| crystal | system | theory | remark | QCC C_Q for In-115 [MHz] | asymmetry parameter η of the electric field gradient tensor |
|---|---|---|---|---|---|
| a-InGaZnO<sub>4</sub> model prepared by cooling at 3 K/ps | In atom (with a share of the trapped electrons; neighbours O at 2.11, 2.26, 2.28 and 2.52 Å; nearest metal Ga at 2.64 Å; 2.87 Å from the defect) at interstitial H (charge -1; as a hydroxyl; nearest metals Ga at 2.4 Å, Ga at 2.4 Å, In at 2.6 Å, In at 2.7 Å and In at 2.9 Å) | r2SCAN | such values missed their lab check, which had only other elements; a learned potential made the glass; metals trap two of the electrons, and in HSE06 such forms are almost never as stable as charge +1 | -417 | 0.65 |